At the ωB97M-V/SMD//B3LYP-D4 level, the initial intermediate in aqueous-phase Si–N bond breaking by HF₂⁻ in the Si(NH₂)₃–NHSi(CH₃)₃ cluster model of SiCN (3 further explicit waters, etchant at 1 mol/L, associative path; at this point: adduct) shows a Wiberg bond index of the Si–N bond to the leaving group of 0.72, an IAO charge on the central Si atom of 1.75 e, a q_IAO(leaving N) of -1.16 e and a Wiberg bond order of the new Si–F bond of 0.47. At the r²SCAN level, MoSi₂ in I4/mmm, #139 (C11b structure, uniaxial tension along [001], all other stress components relaxed) shows a stored elastic energy at 1% elongation of 2.1 meV/atom, a stored elastic energy at 2.5% elongation of 12.3 meV/atom, a stored elastic energy at 5% elongation of 45.5 meV/atom and a stored elastic energy at 7.5% elongation of 94.8 meV/atom. According to r²SCAN, an O atom (bonded to 2 In and 2 Zn at 1.98 to 2.23 Å) in amorphous multicomponent oxide with In, Ga and Zn cations in a mole ratio of 2:1:1 (non-defective cell, melt-quench realization 2) (remark: such values missed their lab check; a learned potential made the glass) has an oxygen-17 quadrupolar coupling C_Q of -1.86 MHz and an electric field gradient asymmetry parameter of 0.84. According to r2SCAN+rVV10, the reaction O-H* + Hf(OtBu)4 → O-Hf(OtBu)3* + tBuOH (Hf(OtBu)4 = tetrakis(tert-butoxo)hafnium) at a full inhibitor layer of aniline (bound by aniline + OH* → C6H6N* + H2O; 4.2 per nm²) on a-HfO₂ slab with 6.7 surface OH per nm² (1.19 nm² surface unit cell) (remark: not checked against measurements; a surface atom is drawn up, over an unknown barrier; one patch of a glass that a learned potential made; the separated products may be too high) has a ΔE, separated reactants → separated products of 0.98 eV. According to RPBE//rev-vdW-DF2, the reaction RuCp2* + O* → Ru(cyclo[CCHCHCHCH])(Cp)* + OH* on Ru(0001) precovered with 10.1 O per nm² (1.59 nm² surface supercell) (remark: includes a transfer of charge that depends on the cell, and is probably overstated) has an Ea relative to separately adsorbed reactants of 2.45 eV. At the r2SCAN+rVV10//rev-vdW-DF2 level, Ta(NH)I* → Ta(HI)N* on the N-terminated ε-TaN(101̄1) surface (remark: the same calculation in rev-vdW-DF2 missed its lab check; only an estimate, as no saddle converged) shows an activation energy from the adsorbed reactant of 2.69 eV. According to rev-vdW-DF2, the reaction Ti(N(CH3)2)2(Cp)* → Ti(N(CH3)2)(Cp)* + N(CH3)2* on Si-terminated TiSi(210) (axes b < c < a) (remark: this method puts whole depositions too far uphill) has a reaction energy for separately adsorbed reactants and products of -0.16 eV. At the transition-state theory on ωB97M-V//r2SCAN+rVV10 with a CCSD(T) cluster correction level, the reaction O-H* + Si(nPr)Cl3 → O-Si(nPr)Cl2* + HCl (first ligand exchange) on α-cristobalite SiO₂(101) terminated by 4.9 non-geminal single silanol groups per nm² (surface cell area 1.63 nm²) (remark: r2SCAN+rVV10 missed its lab check on barriers; a higher saddle may lie on the way) shows a lg(r/s⁻¹) per free surface site, gas → TS, 1 Torr, 100 °C of -5.7, a lg(r/s⁻¹) per free surface site, gas → TS, 1 Torr, 200 °C of -4.8, a lg(r/s⁻¹) per free surface site, gas → TS, 1 Torr, 300 °C of -4.1, a lg(r/s⁻¹) per free surface site, gas → TS, 1 Torr, 400 °C of -3.7, a log10[k(100 °C)/s⁻¹], starting from the adsorbed state of -1.0 and a log10[k(200 °C)/s⁻¹], starting from the adsorbed state of 1.6. According to optB88-vdW//rev-vdW-DF2, MoO₂Br₂* + SiH₃* → MoO₂Br* + SiH₃Br* on Mo(110) (remark: the same calculation in rev-vdW-DF2 missed its lab check; a much lower path may exist; only an estimate, as no saddle converged; further bonds break past the saddle) has an Ea relative to separately adsorbed reactants of 4.48 eV. At the transition-state theory on HSE06-D3(BJ)//r2SCAN+rVV10 level, the etch step (*C)3Si(OH) + HF(g) + HF(g) → (*C)2SiF(OH) + *CH + HF(g) (HF breaking the Si-C back bond, with a second HF as the proton's relay) on 4H-SiC(0001) with a monolayer of OH (one on each top-layer Si) (0.98 nm² supercell) (remark: r2SCAN+rVV10 missed its lab check on barriers; on the hexagonally stacked one of this polytype's two terraces) shows a log base 10 of the per-second reaction rate constant of the adsorbed species at 25 °C of -46.8, a log base 10 of the per-second reaction rate constant of the adsorbed species at 250 °C of -21.3 and a log base 10 of the per-second reaction rate constant of the adsorbed species at 600 °C of -7.8. According to r2SCAN+rVV10, the reaction GeH4(g) + H* → GeH3* + H2(g) (exchange with a surface group; the molecule's Ge atom gives one of its own H atoms to the leaving group, and takes the surface's) at a surface Si atom that is rebonded to a step on H/Si(001)-(2×1) with rebonded SB-type steps (surface cell area 4.73 nm²) (remark: not checked against measurements) has a ΔE‡ (from the adsorbed state) of 2.03 eV, a transition state energy with respect to the isolated reactants of 1.82 eV, a reverse activation energy from the adsorbed products of 2.11 eV and an overall reaction barrier, maximum energy rise from any state to a subsequent state, including product desorption of 2.03 eV. At the rev-vdW-DF2 level, lone yttrium atom on a free-standing one-layer 1H-TaS₂ membrane with one vacant S column (two S atoms missing) (in its adsorbed configuration) (remark: the same calculation in r2SCAN+rVV10 missed its lab check) shows a distance from the sheet's mid-plane of 2.52 Å. According to ωB97M-V//ωB97X-D3(BJ), gaseous SnMe2I (name: iododimethyltin) (remark: not checked against measurements; probably a little low, as the bonds to iodine come out too short) has a vertical electron affinity EA_v of 1.69 eV and an E(neutral) − E(anion) at the anion's equilibrium geometry of 2.84 eV. At the r2SCAN+rVV10 level, HCl adsorbed on GaN(101̄0) carrying a single NH₂ on every top-layer Ga and a single H on every top-layer N (1.01 intact molecules per nm²) (remark: not checked against measurements; at best metastable, as a reacted form is lower in r2SCAN+rVV10) shows a binding energy to the surface (negative if bound) of -0.21 eV. At the PBEsol on r2SCAN geometries level, an additional Cs atom in F-doped silica glass (SiOF) with 7% F (q = +1 e, averaged over the simulation cells) (remark: not checked against measurements; the glass is a bond-switching model) shows a barrier to diffuse 10 Å from its lowest-energy site of 1.55 eV. At the r2SCAN-D4//ωB97X-D3(BJ) level, gaseous Nb(O)H2⁺ (triplet, rearranged, cation of: dihydridooxoniobium) (remark: a ground state's spin is unsure) shows a triplet-to-singlet electronic energy change of 0.17 eV.